DFT results

PBE0-D3(BJ)//ωB97X-D3(BJ) run on gas-phase dissociative electron attachment e⁻ + HfCl(OMe)2 → Hf(OMe)2⁻ + Cl (remark: not checked against measurements) finished: thermochemical reaction threshold ΔE(0 K) = 4.96 eV
PBE0-D3(BJ)//ωB97X-D3(BJ) run on the gas-phase dissociation SiF3(NEt2) → SiF2(NEt2) + F (remark: not checked against measurements) finished: bond dissociation energy D_0 = 6.72 eV
RPBE//r2SCAN+rVV10 run on pristine GaN(10-10) after adsorption of 1.0 HCl/nm², reaction HCl(g) → HCl(surface, split or whole), surface area of 0.99 nm² per cell (remark: not checked against measurements) finished: mean reaction energy between zero coverage and this coverage = -2.50 eV
B2GP-PLYP-D3(BJ)//ωB97X-D3(BJ) run on dissociation of an isolated SiH3 molecule into SiH2 and H⁻ upon capture of a free electron (remark: not checked against measurements) finished: thermochemical reaction threshold ΔE(0 K) = 2.44 eV
optB88-vdW//rev-vdW-DF2 run on *SiH2Br → *SiHBr + *H on t-MoSi2(112) (tetragonal phase, Si-terminated) (remark: the same calculation in rev-vdW-DF2 missed its lab check) finished: intrinsic activation energy of the surface step, from the adsorbed reactant = 0.75 eV
PBEsol on HSE06 geometries run on 4H-SiC (space group P63mc), vacancy of Si, 4H polytype, charge -2, spin 1, on the quasi-cubic site of Si, about Cs symmetry (remark: such values missed their lab check; not fully relaxed; not corrected for spin contamination; values under 150 MHz may be the supercell's) finished: DSS = 1620 MHz, magnitude of the transverse zero-field splitting from dipolar spin-spin coupling alone = 117 MHz
ωB97M-V/SMD//B3LYP-D4 with no outer waters run on [Ba(C2O4)(H2O)8] dissolved in water, tricapped trigonal prismatic, singlet, ligand bound by 1 carboxyl O; ligand, in any protonation state: oxalate finished: Wiberg bond order between barium and the coordinated carboxyl oxygen = 0.05, largest Ba–O(water) Wiberg bond index = 0.04
HSE06 on r2SCAN geometries run on non-crystalline In–Ga–Zn oxide with [In]:[Ga]:[Zn] = 3:1:2, O atom (bonded to 1 Ga and 2 Zn; 3.09 Å from the defect) at an O vacancy holding one H (charge +1; as H on metal; the missing O was bonded to 2 In, 1 Ga and 1 Zn; nearest metals Zn at 2.0 Å, In at 2.1 Å, Ga at 2.3 Å, In at 2.5 Å and Zn at 3.2 Å) (remark: such values missed their lab check; a learned potential made the glass) finished: NQCC C_Q for ¹⁷O = 5.27 MHz
HSE06 on r2SCAN geometries run on non-crystalline In–Ga–Zn oxide with [In]:[Ga]:[Zn] = 1:1:4, O atom (neighbours Zn at 1.99 Å (which has 4 O), Zn at 2.16 Å (5 O), In at 2.21 Å (5 O), In at 2.22 Å (6 O); 2.57 Å from the defect) with the most spin in its sphere at interstitial H (charge 0; as H on metal; nearest metals Zn at 1.7 Å, Zn at 1.7 Å, Zn at 3.3 Å, Ga at 3.4 Å and In at 3.5 Å) (remark: a learned potential made the glass; the structure isn't a minimum in HSE06; this form is never the stable one in HSE06) finished: ¹⁷O a_iso = -22.0 MHz, principal value of A(¹⁷O) with the smallest magnitude = 18.0 MHz, intermediate-magnitude principal value of the ¹⁷O hyperfine tensor = 19.0 MHz, ¹⁷O hyperfine tensor eigenvalue of greatest magnitude = -104 MHz
scalar-relativistic PBE0 run on system of two uncharged As atoms in free space, lowest-energy state found, zero impact parameter, as a function of c.m. collision energy (remark: not checked against measurements) finished: minimum approach distance at an energy of 1 eV = 1.668 angstrom, minimum approach distance at an energy of 3 eV = 1.612 angstrom, minimum approach distance at an energy of 10 eV = 1.481 angstrom, minimum approach distance at an energy of 30 eV = 1.290 angstrom, minimum approach distance at an energy of 100 eV = 1.032 angstrom, minimum approach distance at an energy of 300 eV = 0.809 angstrom
r2SCAN+rVV10//rev-vdW-DF2 run on reaction TaCp(CO)* → Ta(Cp)* + CO* on N-terminated ε-TaN(10-11) (remark: this method puts whole depositions too far uphill) finished: ΔrE for separately adsorbed species = 1.14 eV
LAK + Boltzmann transport with a constant relaxation time run on tetragonal Ca2SnGe2 (space group No. 127), at the r2SCAN equilibrium geometry (remark: the same calculation in r2SCAN missed its lab check on Hall coefficients for a constant mean free path) finished: low-field Hall coefficient R0 for H ∥ a at T = 295 K = -0.751 ×10⁻¹⁰ m³/C, RH (ordinary, B → 0, B ∥ c, T = 295 K, negative if electron-like) = 5.41 ×10⁻¹⁰ m³/C, 295 K ordinary Hall coeff. (low field, avg. over directions, − for electrons, + for holes) = 1.30 ×10⁻¹⁰ m³/C
ωB97M-V//ωB97X-D3(BJ) run on appearance of O⁺ from gaseous OsOCl2 under electron impact (co-products: OsCl2 + 2 e⁻) (remark: not checked against measurements) finished: thermochemical reaction threshold ΔE(0 K) = 19.17 eV
rev-vdW-DF2//r2SCAN+rVV10 run on Si(110) surface with each topmost Si atom capped by one hydrogen atom, reaction Si-H* + BCl3 → Si-Cl* + BHCl2, A = 1.25 nm² per cell (remark: not checked against measurements) finished: ΔE_rxn (separated reactants → adsorbed products) = -0.41 eV, reaction energy from the separated reactants to the separated products = -0.21 eV, reaction energy for desorption of the gaseous product = 0.21 eV
ωB97M-V//ωB97X-D3(BJ) run on gas-phase dissociation Sn(OH)(OiPr)⁻ → Sn(OiPr)⁻ + OH (remark: not checked against measurements) finished: 0 K dissociation energy = 3.78 eV
DD-RSH-CAM + a hydrogenic model with r2SCAN's band mass run on rhombohedral GeTe, Sb substituting for Ge (Sb(Ge)) (remark: spin-orbit coupling matters here, and is left out; this method missed its lab check) finished: E(+/0) - E_VBM = 0.55 eV, E_CBM - E(+/0) = 0.00 eV